Computed values

We ran r2SCAN's bands fitted to HSE06's (with spin-orbit coupling) on Sr₄SnN₄ [P1̄, No. 2] and found that its band-gap energy of the bands employed, from HSE06 with spin-orbit coupling (SOC) is 1.67 eV.